We ran HSEsol on an antimony dopant on a tin site next to an indium dopant on a tin site in rutile O2Sn (lowest-energy configuration for each charge state) (remark: not checked against measurements) and found that its lowest eigenvalue of the elastic dipole tensor in charge state 0 (positive for lattice expansion) is 1.3 eV, its middle principal value of the elastic dipole tensor Pij at q = 0 (positive = expands the crystal) is 1.5 eV and its maximum eigenvalue of the elastic dipole tensor Pij for q = 0 (positive = expansive) is 2.1 eV. When a vacant gallium site next to a sulfur dopant on an oxygen site in β-Ga2O3 (mean bond lengths 1.84 Å to the 4 O neighbours of the Ga site and 1.87 Å to the 3 Ga neighbours of the O site, net magnetization 1 μB at charge +2 and 0 μB at charge +1, metastable configuration of charge +1) is calculated with DD-r2SCAN (remark: it has rearranged away from the named sites; one charge is never the lowest (negative U); the same atoms are lower as another defect; such values missed their lab check), the relaxation energy in charge state +2, from the equilibrium geometry of charge state +1 is 1.72 eV, the Huang–Rhys factor S for relaxation in charge state +2 from the geometry of charge state +1 is 63, the 1D effective phonon energy ħΩ, charge +2, +2/+1 CCD is 24 meV, the relaxation energy in charge state +1, from the equilibrium geometry of charge state +2 is 1.55 eV, the Huang–Rhys factor S for relaxation in charge state +1 from the geometry of charge state +2 is 49 and the 1D effective phonon energy ħΩ, charge +1, +2/+1 CCD is 28 meV. When the etch step (*N)2(*NH)SiCl + HF(g) + HF(g) → (*N)2SiClF + *NH2 + HF(g) (HF breaking the Si-N back bond (to *NH), with a second HF as the proton's relay) on β-Si3N4(0001) with 6.0 Cl and 6.0 NH per nm² (1.50 nm² cell) is calculated with HSE06-D3(BJ)//r2SCAN+rVV10 with a ωB97M-V cluster correction (remark: r2SCAN+rVV10 missed its lab check on barriers; a higher saddle may lie on the way; the path runs on past a lower adduct), the E(TS) − E(adsorbed reactants) is 1.77 eV, the transition-state energy relative to the separated reactants is 1.29 eV, the reverse activation energy from an intermediate is 0.97 eV and the overall activation energy (maximum energy rise from any state to any later state, desorption included) is 1.92 eV. When the transition state of the gas-phase reaction MoCl5 + Si(OH)(NH2)3 → Mo(OSi(NH2)3)Cl4 + HCl (doublet path; second reactant: a molecular model of a silanol on nitride; surface modeled: silicon nitride) is calculated with ωB97X-D3(BJ) (remark: another of the model's groups binds in the highest saddle, which may lie too low), the Mayer bond order between the bond-forming H and Cl atoms is 0.71. We ran RPBE on ordered Sn-for-Mo substitution (1 per 16 Mo sites) in Mo (space group #229) (neutral Mo15Sn supercell, space group Pm-3m, uniaxial tension along [100], transverse stresses relaxed) (remark: not checked against measurements; earlier instabilities weren't tested) and found that its ideal tensile strength (ITS, first local maximum in true stress) is 20.6 GPa, its engineering tensile strain at peak stress is 12.5 % and its ideal tensile strength change (σ_alloy − σ_host)/σ_host is -24.9 %. We ran PBEsol on HSE06 geometries on a boron dopant on a silicon site next to an aluminum dopant on a silicon site in sinoite (N2OSi2) (charge +1, spin 3/2, about C1 symmetry, nucleus: B with 1 O at 1.43 Å and 3 N at 1.54 to 1.66 Å, part of the defect, 1.59 Å from the atom with the most spin) and found that its isotropic component of the boron-11 hyperfine interaction is -8.35 MHz, its axial part b of the boron-11 hyperfine tensor (where A∥ = a + 2b) is 0.45 MHz and its net spin within the atom's Voronoi cell is -0.014 electrons. When Bi_W in a-WSi2 (sample mean, one value per site) is calculated with r2SCAN meta-GGA (remark: a learned potential made the glass), the q_Bader(Bi) is 0.17 e, the Bader volume of Bi is 21.0 Å3, the m_Bi is 0 μB and the minimum interatomic distance to Bi is 2.68 Å. When the reaction O-AlMeCl* + H → O-AlMe* + HCl (ligand's removal by a hydrogen atom; following O-H* + AlMe2Cl → O-AlMeCl* + CH4; the grafted Al is bonded to one O and one OH of the surface) on OH-terminated α-cristobalite SiO2(101) with 4.9 OH nm⁻² as single silanols (lateral cell size 1.63 nm²) is calculated with HSE06-D3(BJ)//r2SCAN+rVV10, the calculated HOMO–LUMO gap of the thin slab before reaction (including surface states) is 6.39 eV, the energy of the slab's highest occupied state with respect to vacuum prior to reaction is -7.99 eV, the E_LUMO of the slab vs. vacuum (before the step) is -1.60 eV, the calculated thin-slab band gap including surface states at the transition state is 2.15 eV, the calculated thin-slab band gap including surface states after the reaction and removal of any gaseous product is 2.53 eV and the highest occupied orbital energy E_HOMO of the reacted slab (vacuum level at zero, any gaseous product desorbed) is -4.82 eV. When an In atom (with a share of the trapped electrons; neighbours O at 2.11, 2.14, 2.26 and 2.46 Å; nearest metal In at 2.83 Å; 1.69 Å from the defect) at an O vacancy with one H 4.6 Å away (charge -1; as H on metal; the missing O was bonded to 3 In and 1 Zn; the metals nearest to the vacant site are In at 1.7 Å, In at 2.3 Å, In at 2.5 Å, In at 2.5 Å and Zn at 3.5 Å) in amorphous In-Zn oxide (In:Zn = 1:1) is calculated with r2SCAN ΔSCF (remark: not checked against measurements; a learned potential made the glass; it may ionize in a larger cell; metals trap two of the electrons, and in HSE06 such forms are almost never as stable as charge +1; without the cell's charged background, about 0.2 eV higher per unit of positive charge), the ΔBE(In 3d) relative to the In mean in the defect-free film is -0.57 eV. We ran LAK on r2SCAN geometries on an In atom (bonded to 6 O at 2.10 to 2.38 Å) in amorphous oxide of In and Ga in the atomic ratio 1:1 (defect-free, melt-quenched sample 5) (remark: such values missed their lab check, which had only other elements; a learned potential made the glass) and found that its C_Q(¹¹⁵In) is 181 MHz. We ran optB86b-vdW on r2SCAN geometries on Pd solute in hexagonal B2Zr (space group #191) (chemical-potential range limited by precipitation of the pure elements or by vacancies forming spontaneously, without other compounds as competing phases) (remark: the same calculation in r2SCAN missed its lab check; may not be converged with the cell's size; this route is in doubt) and found that its Q (V_Zr mechanism, equilibrium, Zr-rich, from the most stable site) is 12.20 eV and its equilibrium activation energy for diffusion by the Zr vacancy mechanism, relative to its most stable site (B-rich limit) is 6.42 eV. We ran r2SCAN on HSE06 geometries on a tin dopant on a hafnium site next to a tin dopant on a hafnium site in m-HfO2 (charge -1, spin 1/2, about C1 symmetry, nucleus: O with 2 Hf at 2.01 to 2.10 Å and 1 Sn at 2.06 Å, 2.06 Å from the atom with the most spin) (remark: this charge is never the stable one; in a test radical the isotropic part was over 25% off the all-electron value) and found that its isotropic ¹⁷O HFCC is -58.2 MHz and its anisotropic part b of the ¹⁷O hyperfine interaction (A∥ = a_iso + 2b) is -9.05 MHz.